Relaxed structures from a DFT study of the aqueous equilibrium [Pb(SO4)(H2O)3] + SO4²⁻ + H2O ⇌ [Pb(SO4)2(H2O)4]²⁻; ligand, in any protonation state: sulfate

They can include metastable forms and fragments. Learned potentials proposed many of the starting structures.

A dissolved species (4 H, 10 O, 1 Pb and 2 S atoms, charge -2, singlet), relaxed in B3LYP-D4 in a continuum of water:
17
pbc="F F F"
Pb 0.07 -1.564 1.33
O 1.318 -2.189 -0.754
S 1.527 -1.347 -1.99
O 0.186 -0.991 -2.537
O 2.31 -2.104 -2.976
O 2.243 -0.102 -1.586
O -1.235 0.333 2.334
S -1.538 1.674 1.71
O -2.283 1.435 0.441
O -2.337 2.482 2.642
O -0.241 2.345 1.404
O -1.485 -0.949 -0.452
O 1.502 0.376 0.938
H -0.957 -0.889 -1.294
H -1.827 -0.036 -0.244
H 1.81 0.334 -0.009
H 0.938 1.191 1.041

A dissolved species (6 H, 11 O, 1 Pb and 2 S atoms, charge -2, singlet), relaxed in B3LYP-D4 in a continuum of water:
20
pbc="F F F"
Pb -0.787 -1.208 0.115
O 1.345 -1.566 -1.167
S 1.784 -0.837 -2.412
O 0.776 -1.09 -3.482
O 3.111 -1.317 -2.824
O 1.82 0.623 -2.107
O -0.736 0.742 3.523
S 0.63 0.543 2.96
O 0.618 -0.714 2.125
O 0.965 1.689 2.066
O 1.623 0.408 4.035
O -2.487 0.292 1.531
O -1.65 -0.736 -2.379
O -0.113 1.119 -0.325
H -1.895 0.197 -2.469
H -3.2 -0.287 1.843
H 0.623 1.047 -0.994
H -0.803 -0.834 -2.894
H 0.316 1.438 0.515
H -1.939 0.492 2.338

A dissolved species (8 O, 1 Pb and 2 S atoms, charge -2, singlet), relaxed in B3LYP-D4 in a continuum of water:
11
pbc="F F F"
Pb 1.009 1.218 -1.052
O 1.129 -1.143 -0.549
S 0.095 -1.725 -1.507
O 0.741 -2.69 -2.406
O -0.398 -0.526 -2.279
O -1 -2.335 -0.742
O -0.954 1.392 0.361
S -0.33 1.442 1.751
O 1.155 1.421 1.482
O -0.715 2.689 2.424
O -0.733 0.257 2.518

A dissolved species (4 H, 10 O, 1 Pb and 2 S atoms, charge -2, singlet), relaxed in B3LYP-D4 in a continuum of water:
17
pbc="F F F"
Pb 1.775 0.233 1.012
O 2.102 0.827 -1.406
S 1.066 0.822 -2.504
O -0.014 1.779 -2.124
O 0.497 -0.553 -2.6
O 1.693 1.218 -3.773
O -0.002 -0.539 2.605
S -1.44 -0.873 2.291
O -2.07 0.333 1.678
O -2.138 -1.255 3.526
O -1.452 -1.993 1.306
O -0.098 1.731 0.548
O 0.749 -1.641 -0.177
H -0.12 -1.843 0.264
H -0.19 1.8 -0.442
H -0.918 1.286 0.898
H 0.558 -1.332 -1.104

A dissolved species with 12 outer waters (28 H, 22 O, 1 Pb and 2 S atoms, charge -2, singlet), relaxed in B3LYP-D4 in a continuum of water:
53
pbc="F F F"
Pb 1.233 -2.668 1.484
O 2.121 -2.922 -0.894
S 2.011 -1.933 -2.023
O 0.567 -1.692 -2.281
O 2.666 -2.475 -3.226
O 2.672 -0.669 -1.601
O 0.015 -0.798 2.731
S -0.473 0.507 2.174
O -1.44 0.203 1.073
O -1.146 1.287 3.228
O 0.688 1.251 1.63
O -0.689 -2.153 0.048
O 2.594 -0.653 1.114
H -0.348 -1.98 -0.867
H -1.078 -1.293 0.352
H 2.755 -0.582 0.14
H 2.033 0.127 1.338
O -2.69 5.726 2.875
H -3.554 6.01 3.207
H -2.83 4.795 2.576
O 4.616 -3.854 -0.121
H 3.71 -3.559 -0.369
H 4.539 -4.812 0
O -3.036 3.123 2.042
H -2.39 2.549 2.504
H -2.816 3.016 1.09
O 1.373 1.742 -1.044
H 1.05 1.59 -0.13
H 1.785 0.891 -1.309
O -0.226 0.13 -4.235
H -0.005 -0.503 -3.518
H -0.373 0.984 -3.771
O -2.455 2.232 -0.558
H -1.852 2.42 -1.31
H -2.039 1.48 -0.086
O -4.213 0.37 1.694
H -4.202 1.341 1.785
H -3.288 0.176 1.434
O -0.616 2.447 -2.673
H 0.157 2.231 -2.079
H -0.412 3.31 -3.062
O -1.996 -2.465 3.871
H -2.601 -1.734 4.122
H -1.253 -1.984 3.454
O 5.381 -3.223 -2.795
H 4.478 -2.94 -3.044
H 5.274 -3.494 -1.859
O -3.407 -0.055 4.358
H -2.588 0.446 4.166
H -3.885 0.014 3.501
O 2.278 -0.541 -5.367
H 1.411 -0.193 -5.061
H 2.493 -1.228 -4.705

A dissolved species with 12 outer waters (30 H, 23 O, 1 Pb and 2 S atoms, charge -2, singlet), relaxed in B3LYP-D4 in a continuum of water:
56
pbc="F F F"
Pb -0.854 -1.5 0.409
O 1.403 -0.945 -0.76
S 1.643 -0.23 -2.05
O 1.032 -1.02 -3.154
O 3.084 -0.049 -2.271
O 0.964 1.106 -1.974
O -1.236 0.72 3.76
S 0.03 0.922 3.012
O 0.35 -0.314 2.238
O -0.123 2.064 2.07
O 1.151 1.191 3.949
O -2.742 -1.014 2.177
O -1.51 -1.734 -2.298
O -1.113 0.996 -0.217
H -2.097 -1.043 -2.683
H -3.521 -0.608 1.72
H -0.411 1.129 -0.901
H -0.631 -1.549 -2.699
H -0.8 1.494 0.578
H -2.374 -0.331 2.78
O 0.966 0.164 -5.622
H 0.76 -0.458 -6.336
H 0.979 -0.373 -4.793
O 3.578 0.148 3.052
H 2.728 0.529 3.371
H 3.991 -0.226 3.844
O -3.664 1.515 -1.06
H -2.743 1.414 -0.722
H -3.605 1.119 -1.958
O -0.756 1.78 -4.069
H -0.293 1.32 -4.801
H -0.173 1.598 -3.297
O -1.079 -1.453 5.585
H -1.241 -0.736 4.937
H -0.158 -1.274 5.872
O 1.962 2.63 0.235
H 1.653 2.139 -0.553
H 1.282 2.443 0.914
O 1.587 -0.589 6.041
H 1.459 0.079 5.328
H 1.683 -0.068 6.853
O 3.605 1.021 -4.872
H 2.76 0.778 -5.301
H 3.502 0.676 -3.96
O 3.102 -1.868 1.183
H 3.252 -1.155 1.846
H 2.63 -1.433 0.439
O -4.889 -0.011 0.809
H -4.497 0.523 0.067
H -5.335 -0.756 0.378
O -2.967 0.336 -3.466
H -2.189 0.885 -3.757
H -3.482 0.156 -4.267
O 0.798 -3.259 1.673
H 1.68 -2.812 1.574
H 0.869 -4.069 1.145

A dissolved species with 12 outer waters (32 H, 24 O, 1 Pb and 2 S atoms, charge -2, singlet), relaxed in B3LYP-D4 in a continuum of water:
59
pbc="F F F"
Pb -1.543 0.628 -0.665
O 0.382 -0.482 -1.878
S 1.179 -0.071 -3.082
O 0.294 -0.129 -4.272
O 2.317 -1.006 -3.236
O 1.674 1.314 -2.872
O -0.204 1.216 3.024
S 0.845 0.813 2.038
O 0.187 -0.016 0.989
O 1.435 2.026 1.416
O 1.891 0.006 2.701
O -2.122 2.371 1.396
O -2.344 0.353 -3.357
O 0.097 2.581 -0.989
H -2.673 -0.558 -3.192
H -2.998 2.003 1.667
H 0.701 2.248 -1.693
H -1.467 0.219 -3.778
H 0.622 2.541 -0.158
H -1.496 2.074 2.096
O -2.009 -1.97 -0.043
H -2.419 -2.21 -0.908
H -1.108 -2.374 -0.079
O -1.844 4.986 0.607
H -1.969 4.062 0.93
H -2.301 5.537 1.259
O 3.397 1.601 -0.589
H 2.841 1.575 -1.395
H 2.758 1.738 0.144
O -2.419 -0.889 2.59
H -1.661 -0.284 2.703
H -2.281 -1.306 1.714
O -4.374 0.964 2.086
H -4.829 1.199 2.909
H -3.756 0.23 2.332
O -2.869 -2.331 -2.647
H -2.11 -2.614 -3.227
H -3.629 -2.86 -2.93
O -0.769 -2.804 -4.292
H -0.011 -3.259 -3.855
H -0.45 -1.883 -4.4
O 2.952 1.146 5.067
H 2.17 1.693 5.294
H 2.671 0.702 4.24
O 2.651 -2.273 1.199
H 3.168 -1.871 0.458
H 2.381 -1.507 1.75
O 1.541 -3.713 -2.982
H 1.23 -3.623 -2.054
H 1.934 -2.83 -3.155
O 3.972 -1.093 -0.919
H 3.869 -0.137 -0.697
H 3.425 -1.186 -1.728
O 0.516 2.589 5.302
H -0.051 2.264 6.017
H 0.204 2.114 4.496
O 0.564 -2.83 -0.513
H 1.261 -2.703 0.177
H 0.579 -1.982 -1.018
